{"compound": "diamond cubic Si", "system": "Mnᵢ, charge 0, spin 3/2, about C3v symmetry, nucleus: Si with 4 Si at 2.32 to 2.35 Å, 4.8 Å from the atom with the most spin", "method": "DD-PBE0 on HSE06 geometries", "Voronoi spin population of the atom [electrons]": 0.014}
{"compound": "beta-Si₃N₄", "system": "Si_N-Oᵢ associate, charge 0, spin 1/2, on the N site with 3 Si at a mean 1.74 Å, about C1 symmetry, nucleus: Si with 1 O at 1.65 Å and 3 N at 1.70 to 1.81 Å, 2.64 Å from the atom with the most spin", "method": "r2SCAN on HSE06 geometries", "remark": "this charge is never the stable one", "Voronoi spin population of the atom [electrons]": 0.042}
{"compound": "zircon (ZrSiO₄)", "system": "V_O, charge -1, spin 1/2, about Cs symmetry, nucleus: Zr with 7 O at 2.11 to 2.29 Å, 3.56 Å from the atom with the most spin", "method": "r2SCAN on HSE06 geometries", "Voronoi spin population of the atom [electrons]": 0.043}
{"compound": "monoclinic HfO2", "space_group": "P21/c", "system": "interstitial Hf, charge +1, spin 1/2, about C1 symmetry, nucleus: Hf with 7 O at 2.11 to 2.26 Å and 1 Hf at 2.72 Å, 2.72 Å from the atom with the most spin", "method": "HSE06", "Voronoi spin population of the atom [electrons]": 0.264, "s-projected spin magnetization within the atom's PAW sphere [electrons]": 0.004, "p contribution to the site's PAW-sphere spin magnetisation [electrons]": 0.007, "d-orbital spin population in the atom's PAW sphere [electrons]": 0.205}
{"compound": "α-quartz SiO2", "space_group": "P3221", "system": "B on Si's site next to interstitial Cu, charge -1, spin 1/2, about C2 symmetry, nucleus: Cu with 2 O at 2.07 Å and 1 Si at 2.34 Å, part of the defect and with the most spin", "method": "HSE06", "remark": "this charge is never the stable one", "Voronoi spin population of the atom [electrons]": 0.329, "s-projected spin magnetization within the atom's PAW sphere [electrons]": 0.120, "p contribution to the site's PAW-sphere spin magnetisation [electrons]": 0.030, "d-orbital spin population in the atom's PAW sphere [electrons]": -0.058}
{"compound": "diamond-cubic Ge", "system": "V_Ge-V_Ge associate, at the measured lattice, charge -2, spin 1, about C2h symmetry, nucleus: Ge with 4 Ge at 2.45 to 2.51 Å, 4.0 Å from the atom with the most spin, mean of 4 alike", "method": "HSE06", "remark": "the ground state is unsure; probably depends on the cell's size", "Voronoi spin population of the atom [electrons]": 0.028, "s-projected spin magnetization within the atom's PAW sphere [electrons]": 0.004, "p contribution to the site's PAW-sphere spin magnetisation [electrons]": 0.011, "d-orbital spin population in the atom's PAW sphere [electrons]": 0.001}
{"compound": "4H-SiC", "system": "F_C-N_C associate, 4H polytype, charge +1, spin 1/2, on the hexagonal site of C and the quasi-cubic site of C, about C1 symmetry, nucleus: Si with 3 C at 1.87 to 1.98 Å, 3.21 Å from the atom with the most spin", "method": "HSE06", "remark": "this charge is never the stable one", "Voronoi spin population of the atom [electrons]": 0.102, "s-projected spin magnetization within the atom's PAW sphere [electrons]": 0.013, "p contribution to the site's PAW-sphere spin magnetisation [electrons]": 0.026, "d-orbital spin population in the atom's PAW sphere [electrons]": 0.009}
{"compound": "wurtzite AlN", "space_group": "P6₃mc", "system": "P_N, charge +1, spin 1/2, about C3v symmetry, nucleus: P with 4 Al at 2.22 to 2.42 Å, part of the defect and with the most spin", "method": "DD-PBE0 on HSE06 geometries", "Voronoi spin population of the atom [electrons]": 0.514}
{"compound": "hexagonal BN", "system": "V_B-V_N associate, at the measured lattice, charge -1, spin 1/2, about C2v symmetry, nucleus: N with 2 B at 1.39 to 1.40 Å, with the most spin, mean of 2 alike", "method": "r2SCAN on HSE06 geometries", "Voronoi spin population of the atom [electrons]": 0.443}
{"compound": "monoclinic HfZrO₄", "space_group": "Pc", "system": "C_O, polar orthorhombic phase, Hf and Zr in alternate (001) planes, charge +3, spin 1/2, on the O site with 2 Hf and 2 Zr at a mean 2.19 Å, about C1 symmetry, nucleus: Hf with 7 O at 2.03 to 2.25 Å, 3.2 Å from the atom with the most spin", "method": "r2SCAN on HSE06 geometries", "Voronoi spin population of the atom [electrons]": 0.012}
{"compound": "rutile SnO₂", "system": "V_Sn, charge -1, spin 1/2, about C1 symmetry, nucleus: Sn with 6 O at 2.01 to 2.39 Å, 2.39 Å from the atom with the most spin", "method": "HSE06", "remark": "the state is in doubt", "Voronoi spin population of the atom [electrons]": -0.002, "s-projected spin magnetization within the atom's PAW sphere [electrons]": -0.002, "p contribution to the site's PAW-sphere spin magnetisation [electrons]": -0.002, "d-orbital spin population in the atom's PAW sphere [electrons]": 0.002, "f component of the site's PAW-sphere spin magnetisation [electrons]": 0.001}
{"compound": "zinc-blende SiGe", "space_group": "F-43m", "system": "P on Si's site next to a vacancy of Si, an ordered alloy, charge 0, spin 1/2, about C1 symmetry, nucleus: Ge with 3 Si at 2.42 to 2.50 Å, 3.64 Å from the atom with the most spin", "method": "r2SCAN on HSE06 geometries", "remark": "the ground state is unsure", "Voronoi spin population of the atom [electrons]": 0.055}
{"compound": "sinoite (Si₂N₂O)", "system": "C_N, charge 0, spin 1/2, about C1 symmetry, nucleus: Si with 1 O at 1.62 Å, 2 N at 1.72 to 1.73 Å and 1 C at 1.81 Å, 1.81 Å from the atom with the most spin", "method": "r2SCAN on HSE06 geometries", "Voronoi spin population of the atom [electrons]": 0.010}
{"compound": "zinc-blende InP", "system": "V_In, charge -2, spin 1/2, about C3v symmetry, nucleus: In with 4 P at 2.56 Å, 4.79 Å from the atom with the most spin, mean of 3 alike", "method": "PBEsol on HSE06 geometries", "Voronoi spin population of the atom [electrons]": -0.001}
{"compound": "zircon-type HfSiO₄", "system": "Ge_Hf, charge -1, spin 1/2, about C2v symmetry, nucleus: Si with 4 O at 1.62 to 1.63 Å, 3.7 Å from the atom with the most spin, mean of 2 alike", "method": "HSE06", "remark": "this charge is never the stable one", "Voronoi spin population of the atom [electrons]": 0.005, "s-projected spin magnetization within the atom's PAW sphere [electrons]": 0.001, "p contribution to the site's PAW-sphere spin magnetisation [electrons]": 0.003, "d-orbital spin population in the atom's PAW sphere [electrons]": 0.002}
{"compound": "monoclinic InGaZnO₄", "space_group": "P2/m", "system": "Os_Ga, Ga and Zn ordered in rows, charge +3, spin 1, about Cs symmetry, nucleus: O with 1 Ga at 1.93 Å, 1 Os at 2.06 Å and 2 Zn at 2.10 Å, 2.06 Å from the atom with the most spin", "method": "r2SCAN on HSE06 geometries", "Voronoi spin population of the atom [electrons]": 0.041}
{"compound": "monoclinic ZrO₂", "system": "Zrᵢ, charge -1, spin 1/2, about C1 symmetry, nucleus: O with 4 Zr at 2.14 to 2.26 Å, 2.15 Å from the atom with the most spin", "method": "r2SCAN on HSE06 geometries", "Voronoi spin population of the atom [electrons]": 0.016}
{"compound": "zinc-blende GaP", "space_group": "F-43m", "system": "vacancy of Ga, charge 0, spin 3/2, about Td symmetry, nucleus: P with 4 Ga at 2.36 to 2.38 Å, 3.9 Å from the atom with the most spin, mean of 12 alike", "method": "PBEsol on HSE06 geometries", "Voronoi spin population of the atom [electrons]": 0.043}
{"compound": "anatase TiO2", "space_group": "I41/amd", "system": "Fe on Ti's site, charge +1, spin 3/2, about D2d symmetry, nucleus: Fe with 6 O at 1.85 to 1.86 Å, part of the defect and with the most spin", "method": "HSE06", "remark": "a lower, rearranged state exists", "Voronoi spin population of the atom [electrons]": 2.884, "s-projected spin magnetization within the atom's PAW sphere [electrons]": 0.015, "p contribution to the site's PAW-sphere spin magnetisation [electrons]": 0.033, "d-orbital spin population in the atom's PAW sphere [electrons]": 2.823}